CsAu3PCl [No. 156] was studied in DFT-PBEsol, where its calculated band gap equals 0.54 eV. zinc-blende SnC [F-43m] was studied in DFT-PBEsol, where its calculated band gap equals 0.79 eV. Within WC, MgCoPCl [No. 119] (remark: not the ground state) is found to have a calculated band gap of 0.00 eV. Within DFT-HSE06, ZrI4 (zirconium tetraiodide) [No. 13] (+1.2% [100] uniaxial strain) is found to have a calculated band gap of 2.56 eV.